Calculated properties

At the DFT-r2SCAN level, the (210) surface of Hf4MoGe3 [I4/mcm] shows a surface energy per unit area of 2.1 J m⁻². According to r²SCAN+rVV10, the (01-11) face of GeTe2Zn [P3m1, #156] has a surface energy per unit area of 0.5 J m⁻².